At the DFT (r2SCAN) level, In2AlGaAs2Bi2 (#25) ((1,1) superlattice) (remark: doubtful: it includes the strain energy of another functional's geometry) shows a formation energy of -0.18 eV per atom. At the DFT (PBE) level, YAuSn (#186) shows a formation energy of -0.84 eV per atom. According to DFT (r2SCAN), a sheet of tungsten ditelluride (remark: doubtful: it includes the strain energy of another functional's geometry) has a formation energy of -0.05 eV per atom. At the MACE-MPA-0 (machine-learned potential) level, NaAgCl2 (#123) ((1,1) superlattice) shows a formation energy of -1.23 eV per atom. According to DFT (PBEsol), ZnCdO2 (P4/mmm) has a formation energy of -1.12 eV per atom. According to DFT (PBEsol), Pb4GeCSn2 (#115) ((2,2) superlattice) has a formation energy of 0.68 eV per atom. At the SevenNet-0 (machine-learned potential) level, TaNbCN (#156) ((2,2) superlattice) shows a formation energy of -0.76 eV per atom. At the DFT (PBEsol) level, Ru2Co2Zn2SiGe (#115) ((1,1) superlattice) shows a formation energy of -0.28 eV per atom. At the DFT (PBEsol) level, omega-tungsten diboride shows a formation energy of -0.38 eV per atom. According to WC, Pb2CSi (R3m) has a formation energy of 1.13 eV per atom. According to WC, Sc2In2AlGaN6 (Pmm2) (2 + 2 superlattice) (remark: doubtful: it includes the strain energy of another functional's geometry) has a formation energy of -0.99 eV per atom. At the SevenNet-0 (machine-learned potential) level, FeCoPt2B4 (#6) (remark: doubtful: it relaxed to a cell whose proportions differ from the given one's by over 8%) shows a formation energy of -0.27 eV per atom. According to WC, MoW3 (#166) (remark: doubtful: it includes the strain energy of another functional's geometry) has a formation energy of -0.01 eV per atom. At the DFT (PBE) level, Hf2TaNbC2N2 (R3m) (2 + 2 superlattice) shows a formation energy of -1.15 eV per atom. At the DFT (PBEsol) level, MoWSi4 (#59) ((2,2) superlattice) shows a formation energy of -0.52 eV per atom. According to revTPSS, Ti4P2IBr (#187) ((2,2) superlattice) has a formation energy of -0.80 eV per atom.